Computed values

| compound | system | functional | remark | shortest Al–O bond length [Å] | length of the longest aluminum–oxygen bond [Å] |
|---|---|---|---|---|---|
| amorphous Al2O3 with 7.2 F per nm² | surface Al atom (bonded to 4 O; 2.9 Å below the surface's top heavy atom; one of 2 alike) | r2SCAN+rVV10 | one small patch, and a learned potential made the glass; the surface is metastable, as it has a lower form | 1.73 | 1.80 |